Task: estimate the AM05 result for a neutral vacant Si site in Pd₄SrSi (#51) (24-atom cell, from the pure elements) (remark: doubtful: it includes the strain energy of another functional's geometry).
Answer: formation energy 3.1 eV

Q: What does r2SCAN+SOC give for neutral Nb on the Ta site in Mo₅Nb₄Ta (#123) (40-atom cell, from the pure elements)?
A: The formation energy is 0.1 eV.

Task: estimate the r2SCAN+SOC result for a neutral vacant Ga site in GaHf₂C (#166) (28-atom cell, from the pure elements) (remark: doubtful: it includes the strain energy of another functional's geometry).
Answer: formation energy 2.3 eV

Task: estimate the DFT (LDA) result for a neutral Zn vacancy (site 2 of 3) in HgZn3S3Te (R3m) (32-atom cell, from the pure elements) (remark: doubtful: it includes the strain energy of another functional's geometry).
Answer: formation energy 1.8 eV